1. NaAg3ZrS4 (P-43m): GAM mean electronic relative permittivity 4.356, long-wavelength refractive index (mean over directions) 2.087, birefringence (extraordinary less ordinary index) 0.000
2. ZnTa2O6 (P42/mnm): PBEsol mean electronic relative permittivity 5.650, long-wavelength refractive index (mean over directions) 2.377
3. Mg3Zn3SeO5 (R32): PBEsol (remark: doubtful) mean electronic relative permittivity 4.987, long-wavelength refractive index (mean over directions) 2.233
4. NaCuC2 (P4/mmm): PBEsol+D3(BJ) (remark: doubtful) mean electronic relative permittivity 4.461, long-wavelength refractive index (mean over directions) 2.112
5. AlGaTeSe4 (I-4): PBEsol mean electronic relative permittivity 10.21, long-wavelength refractive index (mean over directions) 3.196
6. La4H3FCl8 (Imm2): r2SCAN mean electronic relative permittivity 3.396, long-wavelength refractive index (mean over directions) 1.843
7. Mg2Al3GaS4Se4 (P1): PBEsol mean electronic relative permittivity 5.398, long-wavelength refractive index (mean over directions) 2.323
8. Ge2N2S (Cmc21): AK13 mean electronic relative permittivity 4.693, long-wavelength refractive index (mean over directions) 2.166